Computed values

Compound & Symmetry & Case & Functional & AMSET input static dielectric constant ε$_{0}$ & Effective polar optical phonon energy ħω_po [meV] \\
\hline
zinc-blende beryllium telluride & - & temperature: 900, bands: hse06, carriers: electrons, doping: 19 & phonons at Γ and the response to a field (r2SCAN+rVV10) & 8.1 & 62 \\
CuAuWTe$_{4}$ & P$\bar{4}$2c & temperature: 600, bands: hse06, carriers: holes, doping: 19 & phonons at Γ and the response to a field (r2SCAN) & 10.0 & 12 \\